Computed values

compound; space group; system; experimental value; theory; result
tetragonal C5 Ti4 W1; I4/m; -; -; PET-OMAD-S (machine-learned potential); min. optical phonon freq. at Γ (imag. as negative) 181.7 1/cm
orthorhombic Al3 Nb1 Ru4; Pmmm; -; -; SevenNet-0 (machine-learned potential); "VRH shear modulus G 62.46 GPa; isotropic Young's modulus in the Voigt–Reuss–Hill (VRH) scheme 170.0 GPa; Poisson's ratio (Voigt–Reuss–Hill average) 0.361; isotropic aggregate VP 5.824 km s⁻¹; S-wave velocity of the polycrystalline material 2.715 km s⁻¹; θD from the mean sound velocity 376.2 K"
Mg2CdZnTe4; Cm; -; -; BEEF-vdW; "direction-averaged hole mass mh (harmonic mean) 0.390 m0; VRH shear modulus G 13.47 GPa; isotropic Young's modulus in the Voigt–Reuss–Hill (VRH) scheme 35.72 GPa; maximum phonon frequency at Γ (simulation cell) 257.0 1/cm; formation energy referenced to the Cm phases of Cd3ZnTe4 and Mg3ZnTe4 1.666 meV/atom; Poisson's ratio (Voigt–Reuss–Hill average) 0.326"
monoclinic Cd1 Se7 Y4; Cm; -; -; GGA-PBEsol; "S-wave velocity of the polycrystalline material 2.285 km s⁻¹; θD from the mean sound velocity 261.0 K"
tetragonal Ba1 In1 Mg1 Pt2; I-4m2; on the lattice of BaMgPt2Al; -; GGA-PBEsol; ρλ along the c-axis 16.59 10⁻¹⁶ Ω m²
tetragonal Be1 Hg1 S2; P-4m2; -; -; GGA-PBEsol; volume per atom 19.1 Å³/atom
Ca2SnTe3; Immm; -2% uniaxial strain along [010]; -; r²SCAN; "min. optical phonon freq. at Γ (imag. as negative) 44.90 1/cm; mean electronic dielectric constant ε∞ 11.14; orientationally averaged refractive index in the long-wavelength limit 3.338"
orthorhombic O2 Ti1; Pna2_1; +1% uniaxial strain along [010]; unstrained O2 Ti1 (phase not stated): band gap = 3.0 eV (298 K); r²SCAN; calculated energy gap 3.77 eV